DFT results

| formula | symmetry | case | functional | result |
|---|---|---|---|---|
| Ni₃Cu₇ | #12 | - | OFR2 | density of states within about 0.2 eV of the Fermi level 0.624 states/eV per atom |
| ordered ZnS₀.₃₇₅Se₀.₃₇₅Te₀.₂₅ | #156 | - | DFT (PBEsol) | theoretical widest gap near the Fermi level 0.286 eV; theoretical gap between filled and empty levels 0.286 eV |
| ScCr2W3 | Cm | - | PET-OMat-S (machine-learned potential) | volume 15.2 Å³/atom |
| Rb2MgMnF6 | Fm-3m | Ca substituting for Mg, 1 in 4 | DFT (PBEsol) | substitution energy -0.77 eV |